Calculated properties

Formula & Space group & System & Method & Result \\
\hline
ordered W0.75Mo0.25Se2 & P-6m2, No. 187 & - & PBEsol+DMFT & largest lasting moment of a d shell in the paramagnet 0.046 μB; largest instantaneous moment of a d shell 1.755 μB \\
Li3RhO4 & Cmmm, No. 65 & -1% isotropic strain within the (010) plane & PBEsol+DMFT & largest lasting moment of a d shell in the paramagnet 1.048 μB; largest instantaneous moment of a d shell 1.677 μB \\
TiTaIn2 & P4/mmm, No. 123 & - & PBEsol+DMFT & largest lasting moment of a d shell in the paramagnet 0.409 μB; largest instantaneous moment of a d shell 1.685 μB; mass enhancement of the quasiparticles 1.302 \\
CuAlO2 & C2/m, No. 12 & - & PBEsol+DMFT & largest lasting moment of a d shell in the paramagnet 0.000 μB; largest instantaneous moment of a d shell 0.363 μB \\
HfZr2TiN4 & Pmmm, No. 47 & - & PBEsol+DMFT & largest lasting moment of a d shell in the paramagnet 0.153 μB; largest instantaneous moment of a d shell 1.452 μB; mass enhancement of the quasiparticles 1.108 \\
HfV3P2 & I4mm, No. 107 & - & PBEsol+DMFT & largest lasting moment of a d shell in the paramagnet 0.543 μB; largest instantaneous moment of a d shell 1.968 μB; mass enhancement of the quasiparticles 1.319 \\
HfTiNbN3 & I4mm, No. 107 & pressurized to 3 GPa & PBEsol+DMFT & largest lasting moment of a d shell in the paramagnet 0.096 μB; largest instantaneous moment of a d shell 1.601 μB; mass enhancement of the quasiparticles 1.139 \\
TiNbMoAl & P4mm, No. 99 & +5.4% shear deformation between [001] and [110] & PBEsol+DMFT & largest lasting moment of a d shell in the paramagnet 0.106 μB; largest instantaneous moment of a d shell 1.746 μB; mass enhancement of the quasiparticles 1.107 \\
ScZrV2Sb2 & I4mm, No. 107 & - & PBEsol+DMFT & largest lasting moment of a d shell in the paramagnet 0.355 μB; largest instantaneous moment of a d shell 1.940 μB; mass enhancement of the quasiparticles 1.337 \\
Fe2Ni3Cu & P4/mmm, No. 123 & - & PBEsol+DMFT & largest lasting moment of a d shell in the paramagnet 2.090 μB; largest instantaneous moment of a d shell 2.505 μB \\